## non-crystalline HfO2 with 6.7 surface OH groups per square nanometer, reaction [C4H9S]* + Y(MeCp)3 → MeCp* + [C4H9S]Y(MeCp)2 (Y(MeCp)3 = tris(methylcyclopentadienyl)yttrium) at a full inhibitor layer of butanethiol (bound by BuSH + OH* → C4H9S* + H2O; 3.3 per nm²), less one molecule per cell,, A = 1.19 nm², P = 10 Pa
transition-state theory on r²SCAN+rVV10 results
remark: not checked against measurements; from a constrained structure, not a true saddle; one patch of a glass that a learned potential made; the constraint may raise the top; the products lie above the transition state; with estimated vibrations
log10(A / s⁻¹) for the reaction from the adsorbed state at 250 °C: 13.1
log10 of the rate constant from the adsorbed state in s⁻¹ at 250 °C: -10.2

## non-crystalline Al2O3 with 7.2 surface OH groups per square nanometer, reaction acetone → acetone* (bound by its C and its O, with one of the surface's OH pulled off it and onto the C in the product's settled form), A = 1.11 nm², P = 10 Pa
transition-state theory on HSE06-D3(BJ)//r²SCAN+rVV10 results
remark: r2SCAN+rVV10 missed its lab check on sticking probabilities; a lower path may exist; includes a surface proton's move; one patch of a glass that a learned potential made; the slab has a lower form
Arrhenius E_a of the reaction from the adsorbed state at 250 °C: 1.15 eV
log10 of the rate constant from the adsorbed state in s⁻¹ at 250 °C: 0.9
log₁₀ of the forward reaction rate per surface site (s⁻¹) at 250 °C, back reaction ignored: -3.1

## bare W(110), pentakis(dimethylamido)tantalum adsorbed on a full inhibitor layer of butanethiol (bound by BuSH → C4H9S* + ½ H2; 6.1 per nm²), less one molecule per cell,, 1.48 nm² cell, gas at 10 Pa
transition-state theory on r²SCAN+rVV10 results
remark: not checked against measurements; the reference layer relaxed to a lower form; with estimated vibrations
log₁₀ of the equilibrium fractional surface coverage of the undissociated molecule at 250 °C, reactions excluded: -10.2

## hydroxylated hexagonal La2O3(0001), with 10.0 OH per nm², reaction Hf(NMe2)4 → Hf(NMe2)3* + NMe2* (Hf(NMe2)4 = tetrakis(dimethylamido)hafnium), 1.20 nm² cell, gas at 10 Pa
transition-state theory on optB88-vdW//r²SCAN+rVV10 results
remark: r2SCAN+rVV10 missed its lab check on sticking probabilities; a lower path may exist; includes a rearrangement of the surface; the slab has a lower form; the surface has many forms, and lower ones may exist; with estimated vibrations
log10 of the rate constant from the adsorbed state in s⁻¹ at 250 °C: 2.1

## pristine Cu(111), reaction AlHMe2 → AlMe2* + H* (AlHMe2 = hydridodimethylaluminium) at a full inhibitor layer of butanethiol (bound by BuSH → C4H9S* + ½ H2; 6.1 per nm²), A = 1.48 nm², P = 10 Pa
transition-state theory on r²SCAN+rVV10 results
remark: not checked against measurements; from a constrained structure, not a true saddle; the top may be a constrained point on the way into the layer; with estimated vibrations
log10(A / s⁻¹) for the reaction from the adsorbed state at 250 °C: 12.1
log10 of the rate constant from the adsorbed state in s⁻¹ at 250 °C: -8.7

## TiN(100) (clean surface), tricarbonyl(trimethylenemethane)ruthenium adsorbed on a full inhibitor layer of CF3C2H4SH (bound by CF3C2H4SH → C3H4SF3* + ½ H2; 5.6 per nm²), less one molecule per cell,, A = 1.78 nm² per cell
rev-vdW-DF2//r²SCAN+rVV10 results
remark: not checked against measurements; its electronic state is in doubt
energy of molecular adsorption, with negative values meaning bound: -0.47 eV

## non-crystalline SiO2 with 4.1 surface OH groups per square nanometer, reaction O-H* + Cu(dmap)2 → O-Cu(dmap)* + Hdmap (Cu(dmap)2 = bis(1-dimethylamino-2-propoxo)copper), A = 1.45 nm², P = 10 Pa
transition-state theory on rev-vdW-DF2//r²SCAN+rVV10 results
remark: not checked against measurements; one patch of a glass that a learned potential made; the slab has a lower form
−k_B d ln k_des/d(1/T) of the gaseous product at 250 °C: 0.77 eV
log10 k in s⁻¹ for the product desorption step at 250 °C: 11.8

## hydrogen-terminated silicon (110) surface with one H atom on each topmost Si, reaction Si-H* + Ge2H6 → Si-GeH2(GeH3)* + H2, A = 1.25 nm², P = 10 Pa
transition-state theory on r²SCAN+rVV10 results
remark: this method missed its lab check on sticking probabilities; a lower path may exist; with estimated vibrations
log10(A / s⁻¹) for the reaction from the adsorbed state at 250 °C: 12.6
log10 of the rate constant from the adsorbed state in s⁻¹ at 250 °C: -11.3

## non-crystalline TiO2 with 4.1 surface OH groups per square nanometer, reaction Ru(cymene)(chd) → Ru(cymene)* + chd (Ru(cymene)(chd) = (1,3-cyclohexadiene)(p-cymene)ruthenium), A = 1.46 nm², P = 10 Pa
transition-state theory on optB88-vdW//r²SCAN+rVV10 results
remark: r2SCAN+rVV10 missed its lab check on sticking probabilities; a higher saddle may lie on the way; a lower path may exist; a spin crossing wasn't calculated; one patch of a glass that a learned potential made; the saddle covers only part of the step
Arrhenius E_a of the reaction from the adsorbed state at 250 °C: 1.73 eV
log10 of the rate constant from the adsorbed state in s⁻¹ at 250 °C: -2.9
log k_b (base 10, backward reaction, s⁻¹) at 250 °C: 8.2
log10 of the reactive sticking probability at 250 °C: -8.0

## bare Ru(0001), reaction Ru(tmm)(CO)3 → C7H5O3Ru* + H* (by C-H scission; Ru(tmm)(CO)3 = tricarbonyl(trimethylenemethane)ruthenium) at a full inhibitor layer of butylsilane (bound by SiH3(nBu) → SiC4H10* + H2; 6.3 per nm²), 1.57 nm² cell, gas at 10 Pa
transition-state theory on optB88-vdW//r²SCAN+rVV10 results
remark: not checked against measurements; a surface atom is drawn up, over an unknown barrier; from a constrained structure, not a true saddle; the final products' energy is unknown; the reference layer relaxed to a lower form; with estimated vibrations
log10 of the site-normalized net reaction rate in s⁻¹ at 150 °C, with competing channels neglected: -94.1
log10 of the site-normalized net reaction rate in s⁻¹ at 250 °C, with competing channels neglected: -76.3
log10 of the site-normalized net reaction rate in s⁻¹ at 350 °C, with competing channels neglected: -64.2

## pristine Pt(111), reaction [C5H4N]* + MoCl5 → Cl* + [C5H4N]MoCl4* at a full inhibitor layer of pyridine (bound by pyridine → C5H4N* + ½ H2; 4.2 per nm²), A = 1.67 nm², P = 10 Pa
transition-state theory on r²SCAN+rVV10 results
remark: not checked against measurements; each molecule is taken to wait as the bound ion; from a constrained structure, not a true saddle; the adsorbed precursor is ionized, so this holds only at about one per cell; with estimated vibrations
log10(A / s⁻¹) for the reaction from the adsorbed state at 400 °C: 11.9
log10 of the rate constant from the adsorbed state in s⁻¹ at 400 °C: 1.1

## w-CoO(0001) with a bridging OH density of 5.7 × 10¹⁴ cm⁻² (Co native oxide model), reaction [C4H10O3P]* + Ru(tmm)(CO)3 → [C4H10O3P]Ru(tmm)(CO)2* + CO (Ru(tmm)(CO)3 = tricarbonyl(trimethylenemethane)ruthenium) at a full inhibitor layer of butylphosphonic acid (bound by BuPO3H2 → PC4H10O3* + H*; 2.8 per nm²), A = 1.40 nm² per cell
optB88-vdW//r²SCAN+rVV10 results
remark: not checked against measurements; this method nearly closes the oxide's gap
energy of the adsorbed products relative to the separated reactants: 0.50 eV
reaction energy including product desorption, relative to the separated reactants: 0.54 eV

## amorphous MoO3 with 4.1 OH per nm² (a model of molybdenum's native oxide), carrying the product of Mo(MeCp)(CO)2(NO) → Mo(MeCp)(CO)(NO)* + CO, reaction Mo(MeCp)(CO)(NO)* + H2 → MoH(MeCp)(CO)(NO)* + H* (with that H on an atom that held the fragment, with further changes of bonds), 1.46 nm² cell
r²SCAN+rVV10 results
remark: not checked against measurements; a spin crossing wasn't calculated; one patch of a glass that a learned potential made; the precursor's own reaction is doubtful
activation energy E_a referenced to the adsorbed state: 1.09 eV
transition-state energy relative to the separated reactants: 0.99 eV

## amorphous Si3N4 with F and NH surface densities of 4.3 and 4.3 nm⁻², respectively, tricarbonyl(2,3-dimethylbutadiene)ruthenium adsorbed, A = 1.16 nm², P = 10 Pa
transition-state theory on optB88-vdW//r²SCAN+rVV10 results
remark: not checked against measurements; one patch of a glass that a learned potential made; the slab has a lower form
log₁₀ of the equilibrium fractional surface coverage of the undissociated molecule at 250 °C, reactions excluded: -5.6